| Formula | Space group | Method | Result |
|---|---|---|---|
| Hf3Fe2Pd | P4/mmm | r²SCAN | density of states at the Fermi energy 0.50 per eV per atom |
| C₁₉H₁₂N₂O₂ | C222₁ | r2SCAN+rVV10 | electron DOS mass m_de 5.2 m_0; N_c at 300 K 3e+20 cm^-3; energy of the next conduction band above the lowest one 0.00 eV; m_h 5.0 m_0; density of states effective mass of holes 7.3 m_0; effective density of states for holes at T = 300 K 4.9e+20 cm^-3 |
| NbMn2Pt | P4/mmm | r²SCAN | mean net atomic charge of Nb from Bader analysis 0.75 e; mean net atomic charge of Mn from Bader analysis 0.39 e; mean net atomic charge of Pt from Bader analysis -1.54 e |
| B₇RuY₃ | Cmcm | r²SCAN | optical dielectric constant (real part, 633 nm) 9.9; Im(ε) at 633 nm 12 |